Ti3SiO8 (space group Pm)
functional: r2SCAN
Si-site bond length averaged over the 5 nearest neighbours: 1.737 angstrom